crystal  system  functional  remark  mean reaction energy per molecule [eV]
clean W(110)  full inhibitor layer of 1,2-ethanedithiol (bound by ethanedithiol → C2H5S2* + ½ H2), 1.48 nm² cell, 3.4 molecules per nm²  optB88-vdW//r2SCAN+rVV10  r2SCAN+rVV10 missed its lab check on layers' densities and losses; a denser layer of further products may form  -3.05
amorphous HfO2 surface with an OH density of 6.7 nm⁻²  full inhibitor layer of butylsilane (bound by SiH3(nBu) + H* → SiC4H11* + H2), 1.19 nm² cell, 4.2 molecules per nm²  r2SCAN+rVV10  this method missed its lab check on layers' densities and losses; one patch of a glass that a learned potential made; this layer may not form  -1.30